DFT results

Formula & Symmetry & System & Theory & Remark & Result \\
\hline
ThS & P6$_3$/mmc, No. 194 & - & DFT-r2SCAN & - & total magnetic moment per atom 0.00 Bohr magnetons per atom \\
BaGa2SnO6 & C2/m & temperature: 300 & Boltzmann equation in the hybrid HSE06 & - & average lattice thermal conductivity at 300 K from the Boltzmann transport equation (HSE06) 5.92 W/(m·K); HSE06 lattice thermal conductivity along the least conductive direction at 300 K 4.07 W/(m·K); lattice thermal conductivity anisotropy κ$_{max}$/κ$_{min}$ at 300 K (HSE06) 1.9; mean phonon Γ/ω (HSE06, 300 K) 2.4 %; relative coherence contribution to the lattice thermal conductivity at 300 K (BTE, HSE06) 5.12 % \\
La$_2$ScAlO$_6$ & P2$_1$/c, No. 14 & - & DFT-r2SCAN & - & electronic part of the relative permittivity at the r²SCAN level 4.55 \\
ZnAl$_4$ & R$\bar{3}$m, No. 166 & - & DFT-r2SCAN & - & current spin polarisation (positive for majority spin) 0.00 %; minimum directional plasma frequency 10.48 eV; intraband plasma frequency maximised over crystal directions 10.68 eV; ρλ product 6.4 10⁻¹⁶ Ω m²; best-axis resistivity scaling figure of merit ρ$_0$ × λ 6.3 10⁻¹⁶ Ω m²; resistivity–mean free path product along the least favorable axis 6.7 10⁻¹⁶ Ω m² \\
Bi3Ni2Sb3O14 & C2 & - & r2SCAN+U & - & volume per atom 12.9 A^3/atom \\
zincblende InP & F$\bar{4}$3m, No. 216 & bands: hse06, direction: fastest, kelvin: 300, field: 100, length: 50, mass: 0.067 & ensemble Monte Carlo (on r2SCAN's valleys corrected by HSE06, with an input set by hand) & with an input chosen by hand & transient electron drift velocity averaged over the initial 50 nm at 100 kV/cm 5.52 10⁷ cm/s; electron drift mobility in the field direction from Monte Carlo simulation 6100 cm²/(V s) \\
AlSiP & P3m1, No. 156 & temperature: 300, grain: 20 & r2SCAN+rVV10 & - & lattice contribution to the c-axis thermal conductivity at 300 K from Boltzmann transport theory at the r2SCAN level 81.40 W/(m·K) \\
NaCaLaZn$_3$O$_6$ & P2$_1$2$_1$2$_1$, No. 19 & - & DFT-r2SCAN & - & volume per atom 12.5 A^3/atom \\
hexagonal InGaO$_3$ & P6$_3$/mmc, No. 194 & temperature: 300, bands: hse06, carriers: electrons, doping: 19 & phonons at Γ and the response to a field (r2SCAN) & - & static dielectric constant used in AMSET 11.8; ħω_po 70 meV \\
(11$\bar{2}$0) Bi$_2$Nb$_3$Te$_5$ surface & R3m, No. 160 & - & r2SCAN+rVV10 & - & work function 4.37 eV \\
(001) KPtSi$_2$P surface & I4mm, No. 107 & - & DFT-PBEsol & - & surface formation energy 0.60 J m⁻² \\
Na$_2$AuBi & Cmcm, No. 63 & temperature: 600, bands: hse06, carriers: electrons, doping: 19 & phonons at Γ and the response to a field (r2SCAN+rVV10) & - & static dielectric constant used in AMSET 26.1; ħω_po 15 meV \\
Li$_4$ZnGa$_2$ & Cmcm, No. 63 & - & DFT-r2SCAN & - & formation energy from the elements -0.31 eV/atom \\
Zr2N & P42/mnm & (111) surface & DFT-PBEsol & - & surface formation energy 2.16 J m⁻² \\
GeB3 & Imma & - & DFT-HSE06 & - & total magnetic moment per atom 0.00 Bohr magnetons per atom \\
Ge$_3$Se$_4$ & R$\bar{3}$m, No. 166 & start: r²SCAN & G0W0 from r2SCAN & - & τ$_e$ at 2 eV (G₀W₀) 15.4 fs; G0W0 electron inelastic mean free path at 2 eV 6.3 nm; G0W0 hole lifetime at 2 eV 4.9 fs; inelastic mean free path (IMFP) of 2 eV holes from G₀W₀ 2.7 nm; G0W0 electron inelastic mean free path at 5 eV 1.3 nm \\
CuBO2 & I-4m2 & temperature: 300, grain: 20 & r2SCAN+U & - & maximum directional κ$_L$ at 300 K from the r2SCAN+U phonon Boltzmann transport equation 113.10 W/(m·K); average lattice thermal conductivity of the isotopically pure crystal at 300 K (BTE, r2SCAN+U) 97.20 W/(m·K); 4-phonon to total scattering rate ratio τ$_{4ph}$⁻¹/τ$_{tot}$⁻¹ for heat-carrying modes (phonon BTE, r2SCAN+U, 300 K) 13.4 %; r2SCAN+U BTE phonon MFP at 50% thermal conductivity accumulation at 300 K 63.8 nm; r2SCAN+U phonon thermal conductivity in the a direction at 300 K from Boltzmann transport theory 113.10 W/(m·K); lattice thermal conductivity along the b axis at 300 K (BTE, r2SCAN+U) 113.10 W/(m·K) \\
Sc$_4$BC$_4$ & I4/mmm, No. 139 & spin-orbit: if heavy & r2SCAN with the coupling to phonons & - & linear specific heat coefficient γ$_{el}$ (r2SCAN, incl. any SOC correction) 5.26 mJ/(mol K²) \\
CaAl$_2$O$_4$ & P2$_1$, No. 4 & - & DFT-HSE06 & - & calculated minimum direct band gap 6.12 eV \\
In$_7$AlO$_{12}$ & P4$_2$/nmc, No. 137 & - & DFT-r2SCAN & - & calculated density 6.68 g/cc; E$_{compound}$ − E$_{competing}$ phases 56 meV atom⁻¹; E$_{coh}$ 4.68 eV/atom \\
MoO$_3$ & R3c, No. 161 & - & a switching path (energies and Berry phases in r2SCAN+U) & - & intrinsic coercive field 17.0 MV/cm \\
SrLa$_2$Mn$_3$Sn$_3$ & P4/nmm, No. 129 & - & DFT-r2SCAN & - & total magnetic moment per atom 0.00 Bohr magnetons per atom \\
AcNpO$_4$ & R$\bar{3}$m, No. 166 & - & r2SCAN+U & - & volume per atom 14.7 A^3/atom \\
CsTlAg2Mn6Te8 & Pmc21 & - & r2SCAN+rVV10 & - & calculated E$_g$ 1.35 eV \\
(10$\bar{1}$0) alpha-BeO surface & - & - & DFT-r2SCAN & - & surface formation energy 1.57 J m⁻² \\
LiSc$_2$Al$_5$ & I4/mmm, No. 139 & - & r2SCAN+rVV10 & - & G-modulus 70 GPa; tensile modulus 163 GPa \\
Y2PtB3C3Bi & R3 & temperature: 300 & Boltzmann equation in PET-MAD, on a structure that the potential relaxed and DFT didn't & - & τ$_{4ph}$⁻¹/τ$_{tot}$⁻¹ for heat-carrying phonons at T = 300 K (machine-learned potential, Boltzmann equation) 6.7 %; phonon MFP at 50% of cumulative κ$_L$ at 300 K from the Boltzmann transport equation with an MLIP 13.0 nm; lattice thermal conductivity along the a axis at 300 K from the Boltzmann transport equation with a machine learning interatomic potential 11.80 W/(m·K); lattice thermal conductivity κ$_b$ at 300 K from BTE calculations with an ML potential 11.80 W/(m·K); lattice thermal conductivity along [001] at 300 K obtained by solving the BTE with MLIP force constants 2.06 W/(m·K) \\
(001) Tl$_2$Pt$_3$S$_4$ surface & Fddd, No. 70 & - & DFT-r2SCAN & - & surface formation energy 0.12 J m⁻² \\
K2Sn2O3 & I213 & - & DFT-r2SCAN & - & total magnetic moment per atom 0.00 Bohr magnetons per atom \\
(110) WRuOs surface & Cmcm, No. 63 & - & DFT-r2SCAN & - & surface formation energy 2.92 J m⁻² \\
Co$_5$Te$_8$ & P$\bar{3}$m1, No. 164 & - & DFT-r2SCAN & - & mean linear thermal expansion coefficient at 300 K within the full quasi-harmonic approximation (r2SCAN) 13.3 ppm/°C; fraction of the positive contribution to thermal expansion canceled by modes with negative Grüneisen parameters at 300 K (r2SCAN) 0.00 %; absolute difference between the r2SCAN mean linear thermal expansion coefficient at 300 K and 21 × 10⁻⁶/K 8.6 ppm/°C \\
PbYMn$_2$Te$_8$ & P4mm, No. 99 & - & r2SCAN+rVV10 & - & formation energy from the elements -0.58 eV/atom \\